DFT results

α″-Fe8N / DFT-r2SCAN / Fe 3d PDOS at EF (states/eV/Fe atom) 0.34 / N 2p PDOS at EF (states/eV/N atom) 0.19
tetragonal W2SrSi2C (P4/mmm, No. 123) / DFT-r2SCAN / ⟨q_Bader⟩(Sr) 1.36 e / ⟨q_Bader⟩(W) 0.71 e / ⟨q_Bader⟩(Si) -0.60 e / ⟨q_Bader⟩(C) -1.59 e
tetragonal Sn3Pd4La2Sb (P-4m2, No. 115) / DFT-r2SCAN / first-neighbor distance r(Pd–Sn) 2.62 Å / first-neighbor distance r(Pd–Sb) 2.69 Å / first-neighbor distance r(La–Pd) 3.47 Å
monoclinic WTi5C6 (C2/m, No. 12) / DFT-r2SCAN / Im ε_inter at ħω = 0.5 eV 34 / Im ε_inter at ħω = 0.75 eV 17 / Im ε_inter at ħω = 1 eV 11 / Im ε_inter at ħω = 1.25 eV 9.6 / Im ε_inter at ħω = 1.5 eV 9.5 / Im ε_inter at ħω = 2 eV 11
tetragonal In3Sc2Y (P4/mmm, No. 123) / DFT-r2SCAN / normalized volume derivative of the magnetic moment, (V/M)(dM/dV) 2.04 / bulk modulus (K) 67.3 GPa
triclinic IrPbCl6 (P-1, No. 2) / r2SCAN+rVV10 / mean atoms-in-molecules (AIM) basin volume for Pb 22.8 Å3 / mean atoms-in-molecules (AIM) basin volume for Ir 13.9 Å3 / mean atoms-in-molecules (AIM) basin volume for Cl 27.0 Å3
orthorhombic Na4NiP2O7F2 (Imma, No. 74) / r2SCAN+U / ⟨q_Bader⟩(Na) 0.90 e / ⟨q_Bader⟩(Ni) 1.43 e / ⟨q_Bader⟩(P) 3.85 e / ⟨q_Bader⟩(O) -1.58 e / ⟨q_Bader⟩(F) -0.85 e
triclinic C19H25NO8 (P1, No. 1) / r2SCAN+rVV10 / C44 9.9 GPa / C55 3.9 GPa / C66 8.5 GPa / C14 1.1 GPa / C15 1.0 GPa / C16 -0.3 GPa
cubic FeCuF6 (Fm-3m, No. 225) / r2SCAN+U / enthalpy of formation -2.1 eV/atom
orthorhombic RuY6S4 (Cmcm, No. 63) / DFT-r2SCAN / Vzz(Ru) -12.6 ×10²¹ V/m² / (Vxx − Vyy)/Vzz at the Ru site 0.10 / magnitude of e²qQ/h at the Ru site 140 MHz / highest zero-field quadrupole resonance frequency of the Ru nuclei 42.0 MHz
orthorhombic BiInTi6 (Amm2, No. 38) / DFT-r2SCAN / maximum integrated spin magnetization within an atomic sphere 1.04 Bohr magnetons
monoclinic In2HgIBr (C2/m, No. 12) / r2SCAN+rVV10 / enthalpy of formation -0.4 eV/atom
triclinic CH7N7O4 (P-1, No. 2) / r2SCAN+rVV10 / Vzz(C) 2.60 ×10²¹ V/m² / (Vxx − Vyy)/Vzz at the C site 0.08
monoclinic CrCuBaTe3 (P2_1/m, No. 11) / r2SCAN+rVV10 / C44 26.8 GPa / C55 18.2 GPa / C66 38.9 GPa / C15 -5.3 GPa / C25 -2.5 GPa / C35 8.2 GPa
cubic ZnY2Se4 (Fd-3m, No. 227) / r2SCAN+rVV10 / shear elastic modulus 25.6 GPa / Young modulus 67.7 GPa / negative ratio of transverse to axial strain 0.32 / density 5.00 g/cm³ / bulk modulus (K) 63.4 GPa / universal anisotropy index (5G_V/GR + KV/KR − 6) 0.22
cubic Bi2Pd3Se2 (I2_13, No. 199) / DFT-r2SCAN / density of states at the Fermi level 0.25 per eV per atom